Simulation summary

an isolated pair of neutral Pd and Au atoms, lowest electronic state found, relative to the separate atoms; scalar-relativistic PBE0 (remark: not checked against measurements); interaction energy (1.5 Å apart) 30.53 eV; interaction energy (1.6 Å apart) 18.99 eV; interaction energy (1.8 Å apart) 6.366 eV; interaction energy (2 Å apart) 1.072 eV; interaction energy (2.2 Å apart) -0.952 eV; interaction energy (2.4 Å apart) -1.551 eV
neutral O atom interacting with a neutral Hg atom in vacuum, pair energy minus the sum of the isolated-atom energies, lowest state found; scalar-relativistic CCSD(T) (remark: not checked against measurements); interaction energy (1.1 Å apart) 41.60 eV; interaction energy (1.2 Å apart) 24.62 eV; interaction energy (1.3 Å apart) 14.12 eV; interaction energy (1.4 Å apart) 7.741 eV; interaction energy (1.5 Å apart) 3.962 eV; interaction energy (1.6 Å apart) 1.808 eV
neutral B atom interacting with a neutral N atom in vacuum, pair energy minus the sum of the isolated-atom energies, lowest state found; scalar-relativistic CCSD(T) (remark: not checked against measurements); interaction energy (0.7 Å apart) 36.07 eV; interaction energy (0.8 Å apart) 17.27 eV; interaction energy (0.9 Å apart) 6.455 eV; interaction energy (1 Å apart) 0.483 eV
neutral C atom interacting with a neutral Ag atom in vacuum, pair energy minus the sum of the isolated-atom energies, lowest state found; scalar-relativistic MP2 (remark: not checked against measurements); interaction energy (1.6 Å apart) -0.193 eV; interaction energy (1.8 Å apart) -1.386 eV
neutral Ru atom interacting with a neutral In atom in vacuum, pair energy minus the sum of the isolated-atom energies, lowest state found; scalar-relativistic LDA (remark: not checked against measurements); interaction energy (0.8 Å apart) 586.8 eV; interaction energy (0.9 Å apart) 359.3 eV; interaction energy (1 Å apart) 229.0 eV; interaction energy (1.1 Å apart) 148.4 eV; interaction energy (1.2 Å apart) 96.19 eV; interaction energy (1.3 Å apart) 62.01 eV
neutral Cd atom interacting with a neutral Sb atom in vacuum, pair energy minus the sum of the isolated-atom energies, lowest state found; scalar-relativistic Hartree-Fock (remark: not checked against measurements); interaction energy (0.8 Å apart) 699.5 eV; interaction energy (0.9 Å apart) 446.6 eV; interaction energy (1 Å apart) 290.5 eV; interaction energy (1.1 Å apart) 187.5 eV; interaction energy (1.2 Å apart) 121.0 eV; interaction energy (1.3 Å apart) 79.13 eV
neutral Y atom interacting with a neutral Ru atom in vacuum, pair energy minus the sum of the isolated-atom energies, lowest state found; scalar-relativistic MP2 (remark: not checked against measurements; far from CCSD(T), as second order isn't enough); interaction energy (1.4 Å apart) 17.95 eV; interaction energy (1.5 Å apart) 7.368 eV
neutral As atom interacting with a neutral Pd atom in vacuum, pair energy minus the sum of the isolated-atom energies, lowest state found; scalar-relativistic CCSD(T) (remark: not checked against measurements); interaction energy (1 Å apart) 170.0 eV; interaction energy (1.1 Å apart) 104.0 eV; interaction energy (1.2 Å apart) 63.49 eV; interaction energy (1.3 Å apart) 38.64 eV; interaction energy (1.4 Å apart) 23.22 eV; interaction energy (1.5 Å apart) 13.42 eV
an isolated pair of neutral N and Ta atoms, lowest electronic state found, relative to the separate atoms; scalar-relativistic MP2 (remark: not checked against measurements; less sure, as one determinant describes the pair poorly); interaction energy (0.7 Å apart) 233.6 eV
neutral As atom interacting with a neutral Au atom in vacuum, pair energy minus the sum of the isolated-atom energies, lowest state found; scalar-relativistic Hartree-Fock (remark: not checked against measurements); interaction energy (0.8 Å apart) 552.8 eV; interaction energy (0.9 Å apart) 343.9 eV; interaction energy (1 Å apart) 216.6 eV; interaction energy (1.1 Å apart) 135.7 eV; interaction energy (1.2 Å apart) 85.13 eV; interaction energy (1.3 Å apart) 53.66 eV
neutral V atom interacting with a neutral Fe atom in vacuum, pair energy minus the sum of the isolated-atom energies, lowest state found; scalar-relativistic Hartree-Fock (remark: not checked against measurements); interaction energy (1.1 Å apart) 38.09 eV; interaction energy (1.2 Å apart) 25.23 eV; interaction energy (1.3 Å apart) 17.46 eV; interaction energy (1.4 Å apart) 12.70 eV; interaction energy (1.5 Å apart) 9.583 eV; interaction energy (1.6 Å apart) 7.381 eV
an isolated pair of neutral Ni and Sb atoms, lowest electronic state found, relative to the separate atoms; scalar-relativistic PBE0 (remark: not checked against measurements); interaction energy (0.7 Å apart) 659.1 eV; interaction energy (0.8 Å apart) 403.4 eV; interaction energy (0.9 Å apart) 253.7 eV; interaction energy (1 Å apart) 158.7 eV; interaction energy (1.1 Å apart) 98.27 eV; interaction energy (1.2 Å apart) 61.22 eV
an isolated pair of neutral N and Os atoms, lowest electronic state found, relative to the separate atoms; scalar-relativistic Hartree-Fock (remark: not checked against measurements); interaction energy (0.2 Å apart) 8344.9 eV; interaction energy (0.25 Å apart) 5118.2 eV; interaction energy (0.3 Å apart) 3336.2 eV; interaction energy (0.35 Å apart) 2236.2 eV; interaction energy (0.4 Å apart) 1542.2 eV; interaction energy (0.45 Å apart) 1096.2 eV
neutral Ti atom interacting with a neutral Ta atom in vacuum, pair energy minus the sum of the isolated-atom energies, lowest state found; scalar-relativistic MP2 (remark: not checked against measurements; lacks spin-orbit coupling, which matters here); interaction energy (1.1 Å apart) 74.33 eV; interaction energy (1.2 Å apart) 43.18 eV
neutral Cr atom interacting with a neutral Sn atom in vacuum, pair energy minus the sum of the isolated-atom energies, lowest state found; scalar-relativistic LDA (remark: not checked against measurements); interaction energy (0.3 Å apart) 7730.3 eV; interaction energy (0.35 Å apart) 5204.9 eV; interaction energy (0.4 Å apart) 3637.8 eV; interaction energy (0.45 Å apart) 2630.8 eV; interaction energy (0.5 Å apart) 1942.7 eV; interaction energy (0.6 Å apart) 1051.2 eV
neutral Ga atom interacting with a neutral Cs atom in vacuum, pair energy minus the sum of the isolated-atom energies, lowest state found; scalar-relativistic CCSD(T) (remark: not checked against measurements); interaction energy (1.6 Å apart) 20.82 eV; interaction energy (1.8 Å apart) 10.55 eV; interaction energy (2 Å apart) 5.358 eV; interaction energy (2.2 Å apart) 2.616 eV; interaction energy (2.4 Å apart) 1.123 eV; interaction energy (2.6 Å apart) 0.313 eV
neutral Ar atom interacting with a neutral Pt atom in vacuum, pair energy minus the sum of the isolated-atom energies, lowest state found; scalar-relativistic r²SCAN (remark: not checked against measurements; lacks spin-orbit coupling, which matters here); interaction energy (2.8 Å apart) -0.015 eV
neutral Rh atom interacting with a neutral Ag atom in vacuum, pair energy minus the sum of the isolated-atom energies, lowest state found; scalar-relativistic MP2 (remark: not checked against measurements); interaction energy (1 Å apart) 214.5 eV; interaction energy (1.1 Å apart) 137.6 eV; interaction energy (1.2 Å apart) 88.64 eV; interaction energy (1.3 Å apart) 57.23 eV; interaction energy (1.4 Å apart) 35.59 eV; interaction energy (1.5 Å apart) 22.16 eV
neutral He atom interacting with a neutral Ag atom in vacuum, pair energy minus the sum of the isolated-atom energies, lowest state found; scalar-relativistic r²SCAN (remark: not checked against measurements); interaction energy (1.3 Å apart) 4.671 eV; interaction energy (1.4 Å apart) 3.102 eV; interaction energy (1.5 Å apart) 2.110 eV; interaction energy (1.6 Å apart) 1.471 eV; interaction energy (1.8 Å apart) 0.766 eV; interaction energy (2 Å apart) 0.430 eV
an isolated pair of neutral Sc and Zr atoms, lowest electronic state found, relative to the separate atoms; scalar-relativistic MP2 (remark: not checked against measurements); interaction energy (1.8 Å apart) 0.539 eV; interaction energy (2 Å apart) -1.558 eV; interaction energy (2.2 Å apart) -0.259 eV
an isolated pair of neutral Zn and Cd atoms, lowest electronic state found, relative to the separate atoms; scalar-relativistic ωB97M-V (remark: not checked against measurements); interaction energy (2.4 Å apart) 0.683 eV; interaction energy (2.6 Å apart) 0.321 eV; interaction energy (2.8 Å apart) 0.137 eV; interaction energy (3 Å apart) 0.042 eV
neutral B atom interacting with a neutral F atom in vacuum, pair energy minus the sum of the isolated-atom energies, lowest state found; scalar-relativistic PBE0 (remark: not checked against measurements); interaction energy (0.6 Å apart) 69.17 eV; interaction energy (0.7 Å apart) 31.27 eV; interaction energy (0.8 Å apart) 11.17 eV; interaction energy (0.9 Å apart) 0.738 eV; interaction energy (1 Å apart) -4.455 eV; interaction energy (1.1 Å apart) -6.822 eV
neutral Mg atom interacting with a neutral S atom in vacuum, pair energy minus the sum of the isolated-atom energies, lowest state found; scalar-relativistic MP2 (remark: not checked against measurements); interaction energy (0.9 Å apart) 72.61 eV; interaction energy (1 Å apart) 49.26 eV; interaction energy (1.1 Å apart) 34.10 eV; interaction energy (1.2 Å apart) 23.50 eV; interaction energy (1.3 Å apart) 15.66 eV; interaction energy (1.4 Å apart) 9.780 eV
neutral Se atom interacting with a neutral I atom in vacuum, pair energy minus the sum of the isolated-atom energies, lowest state found; scalar-relativistic PBE0 (remark: not checked against measurements); interaction energy (2.2 Å apart) -1.747 eV; interaction energy (2.4 Å apart) -2.317 eV